Computed values

Task: estimate the MS1 result for the (100) surface of Na4GaI5 (sodium gallium iodide) (space group No. 12) (13.1 Å thick film) (remark: doubtful: it includes the strain energy of another functional's geometry).
Answer: surface energy per unit area 0.26 J m⁻²

Task: estimate the DFT (r2SCAN) result for an Au dopant on a Zn site in MgTl2ZnF6 (magnesium thallium zinc fluoride) (space group No. 225) (1 out of 4).
Answer: unit cell dimension a 8.286 Å, average distance from the dopant site to its 6 nearest neighbors 2.230 Å and change in average atomic volume 3.177 %

Q: What does PET-OMAD-S (machine-learned potential) give for In5GaAl3As9 (indium gallium aluminum arsenide) (space group No. 1) (dopants on nearby sites)?
A: The E(pair) − E(isolated defects) is -0.001 eV.

Q: What does vdW-DF3-opt2 give for a Sc dopant on a Hf site (14-fold site) in Hf2NiCu3Al2 intermetallic (space group No. 156) (1 out of 8)?
A: The density of states N(E) averaged over approximately EF ± 0.4 eV is 0.461 states/eV per atom.